DFT results

orthorhombic La$_2$NiZn (space group Amm2) (pressurized to 6 GPa) was studied in PBEsol, where its longest Ni–neighbour distance in the first coordination sphere equals 3.001 Å and its ΔV/V$_0$ equals -11.75 %.